{"formula": "indium gallium oxide (amorphous, 1 In per 2 Ga)", "case": "O atom (bonded to 3 Ga; 2.41 Å from the defect) at an O vacancy holding one H (charge +1; as H on metal; the missing O was bonded to 4 Ga; nearest metals Ga at 1.8 Å, Ga at 2.0 Å, Ga at 2.2 Å, Ga at 2.2 Å and Ga at 3.3 Å)", "xc": "HSE06 on r2SCAN geometries", "remark": "such values missed their lab check; a learned potential made the glass", "nuclear quadrupole coupling constant C_Q of ¹⁷O [MHz]": 5.09}